{"formula": "YSb(100) covered by NbIr₃(100)", "xc": "r2SCAN+rVV10", "work of separation [J/m²]": 3.03, "shortest distance across [Å]": 2.67, "contact potential [eV]": 0.96}